Computed values

Crystal & Symmetry & Theory & Result \\
\hline
Sr$_{5}$Fe$_{3}$F$_{19}$ & Cc & r2SCAN+U & largest sphere-integrated spin magnetic moment 4.09 Bohr magnetons; average spin splitting within 1 eV below the valence band maximum 0.007 eV; mean spin splitting ⟨ΔE$_{s}$⟩ of the empty bands (lowest 1 eV) 0.00 eV; min E(other magnetic orders) − min E(altermagnetic orders) 0.0 meV per magnetic atom \\
Co$_{3}$Ge$_{2}$ & P-6m2 & r²SCAN & largest sphere-integrated spin magnetic moment 1.58 Bohr magnetons \\
MnRu$_{6}$Al$_{5}$ & Cmmm & r²SCAN & largest sphere-integrated spin magnetic moment 3.02 Bohr magnetons \\
TlCrTe$_{2}$ & P-3m1 & r2SCAN+rVV10 & largest sphere-integrated spin magnetic moment 3.25 Bohr magnetons \\
MnTiN$_{2}$ & Pnma & r²SCAN & largest sphere-integrated spin magnetic moment 3.41 Bohr magnetons; min E(other magnetic orders) − min E(altermagnetic orders) -70 meV per magnetic atom \\
MgMnSn4 & I4/mcm & r²SCAN & largest sphere-integrated spin magnetic moment 3.63 Bohr magnetons \\
Li$_{2}$MgPaTe$_{4}$ & P2/m & r2SCAN+rVV10 & largest sphere-integrated spin magnetic moment 0.87 Bohr magnetons \\
KTiCl3 & P1 & r2SCAN+U+rVV10 & largest sphere-integrated spin magnetic moment 1.52 Bohr magnetons \\
Sc$_{2}$Co$_{2}$Ga & Immm & r²SCAN & largest sphere-integrated spin magnetic moment 0.88 Bohr magnetons \\
NbMn$_{3}$Pt$_{12}$ & P4/mmm & r²SCAN & largest sphere-integrated spin magnetic moment 4.14 Bohr magnetons \\
Sc$_{2}$CoGaC & P4/mmm & r²SCAN & largest sphere-integrated spin magnetic moment 1.57 Bohr magnetons \\
BaFe$_{2}$(SeO$_{3}$)$_{4}$ & P2/c & r2SCAN+U & largest sphere-integrated spin magnetic moment 4.02 Bohr magnetons; min E(other magnetic orders) − min E(altermagnetic orders) -4.8 meV per magnetic atom \\